DFT results

Crystal; Symmetry; Case; Functional; Remark; Formation enthalpy [eV]
Ni4Ga3Ge; R3; neutral vacant Ge site, 32 atoms per supercell, pure elements as reference; HSE06; doubtful: it includes the strain energy of another functional's geometry; 2.16
Ta4Mo3Ir; Pmmm; neutral vacant Ta site (next to 8 Mo), 32 atoms per supercell, pure elements as reference; HSE06; doubtful: it includes the strain energy of another functional's geometry; 5.92
NiCu3; I4/mmm; neutral H at an interstitial site, copper-rich, 32 atoms/cell; vdW-DF2; doubtful: it includes the strain energy of another functional's geometry; 0.85
V3PdCu; I4mm; neutral Cu vacancy, 25-atom cell, from the pure elements; r²SCAN+SOC; doubtful: it includes the strain energy of another functional's geometry; 1.24
La2TiIr4Ge3; P-4m2; neutral H interstitial, 30-atom cell, from the pure elements; PBEsol; -; -0.24
Ca2Cu4GaSi3; P-4m2; neutral Ca vacancy, 30-atom cell, from the pure elements; r2SCAN; -; 3.80
Mo15Co; Pm-3m; neutral Co-on-Mo antisite defect (site 1 of 4), molybdenum-rich, 32 atoms/cell; PBEsol; -; -0.43
ZrNbAlC; P-6m2; neutral H at an interstitial site, 32 atoms per supercell, pure elements as reference; r²SCAN+rVV10; -; -0.35
Al3B2As5; Cm; neutral vacant As site (next to 1 B), 30 atoms per supercell, pure elements as reference; LDA; doubtful: it includes the strain energy of another functional's geometry; 3.37
TiPdGe; F-43m; neutral vacant Ti site, 48 atoms per supercell, pure elements as reference; r2SCAN; -; 3.95
Ti4Ir3; P-1; neutral vacant Ir site (site 2 of 3), titanium-rich, 28 atoms/cell; LDA; doubtful: it includes the strain energy of another functional's geometry; 0.92
Be5Zn5S8Te2; Cm; neutral Te interstitial, 40-atom cell, from the pure elements; HSE06; -; 4.33
TiW2Mo4Al; R-3m; neutral vacant Ti site, 32 atoms per supercell, pure elements as reference; r2SCAN; -; 4.04
La2SnI2; P-3m1; neutral Ar interstitial, 35-atom cell, from the pure elements; rVV10; -; 0.80
NbTi5O12; C2/m; neutral vacant O site (site 4 of 5), 36 atoms per supercell, pure elements as reference; PBEsol; -; 5.05
WMo3S4Te4; Pmm2; neutral vacant Te site (next to 3 Mo), 24 atoms per supercell, pure elements as reference; LDA; doubtful: it includes the strain energy of another functional's geometry; 2.96
LaCoC; P42/mmc; neutral native C interstitial, 24 atoms per supercell, pure elements as reference; HSE06; doubtful: it includes the strain energy of another functional's geometry; 0.33
Zn2GeSiN4; I-42m; neutral Si-on-Ge antisite, 40-atom cell, from the pure elements; MACE-MPA-0 (machine-learned potential); -; -2.05
Sc4Pd2AgGa; R-3m; neutral Ag-on-Sc antisite defect (14-fold site), 32 atoms per supercell, pure elements as reference; MACE-MPA-0 (machine-learned potential); -; 0.72
WRu3Si2; P4/mmm; neutral N at an interstitial site, 24 atoms per supercell, pure elements as reference; PBEsol; doubtful; -0.66
BaSrGe2; Pmc21; neutral Sr vacancy, 32-atom cell, from the pure elements; SevenNet-0 (machine-learned potential); -; 1.59
Cr4NiGaS8; F-43m; neutral S-on-Cr antisite defect, 28 atoms per supercell, pure elements as reference; PBEsol; -; 3.00
Y5HfN6; C2/m; neutral Y vacancy (site 3 of 3), 36-atom cell, from the pure elements; AM05; doubtful: it includes the strain energy of another functional's geometry; 5.95
KGeF2Cl; P21/m; neutral native K interstitial, 40 atoms per supercell, pure elements as reference; HSE06; doubtful: it includes the strain energy of another functional's geometry; 0.45
CuInSn; R-3m; neutral vacant Cu site, 24 atoms per supercell, pure elements as reference; PET-OMat-S (machine-learned potential); -; 0.28
Ge5S2Se2Te; Cm; neutral Ge vacancy (next to 4 S, 1 Se and 1 Te), 30-atom cell, from the pure elements; r2SCAN; doubtful: it includes the strain energy of another functional's geometry; -0.08
Nb2Cr3Al; R-3m; neutral Nb-on-Cr antisite defect, 24 atoms per supercell, pure elements as reference; PBEsol; -; 0.68
Ba2CaAu; P4/mmm; neutral Ca vacancy, 32-atom cell, from the pure elements; HSE06; doubtful: it includes the strain energy of another functional's geometry; 0.80
Ti5NbAl2C4; P3m1; neutral vacant Nb site, 48 atoms per supercell, pure elements as reference; MS0; doubtful: it includes the strain energy of another functional's geometry; 4.73
InSiS3; -; neutral Si-on-In antisite defect in a sheet, 30 atoms per supercell, pure elements as reference; LDA; doubtful: it includes the strain energy of another functional's geometry; 1.18
Ba2YAg3Bi4; P-4m2; neutral vacant Ba site, 30 atoms per supercell, pure elements as reference; PBEsol; -; 2.46
KNiRhCl6; P312; neutral Kr at an interstitial site, 27 atoms per supercell, pure elements as reference; TM; doubtful: it includes the strain energy of another functional's geometry; 0.96